Q: What does r²SCAN give for an O atom (bonded to 2 In and 1 Ga; 3.00 Å from the defect) at interstitial H (charge -1; as a hydroxyl; nearest metals Zn at 2.4 Å, Zn at 2.5 Å, In at 2.6 Å, Zn at 3.0 Å and Ga at 3.4 Å) in amorphous InGaZnO₄ (a-InGaZnO₄) (remark: not checked against measurements; a learned potential made the glass; metals trap two of the electrons, and in HSE06 such forms are almost never as stable as charge +1; without the cell's charged background, about 0.2 eV higher per unit of positive charge; with the core hole its sign may differ)?
A: The O 1s BE shift (initial state only) vs. mean O BE of the defect-free film is 0.13 eV and the initial-state O 1s core-level shift (CLS) from the same atom's binding energy in the pristine structure is 0.31 eV.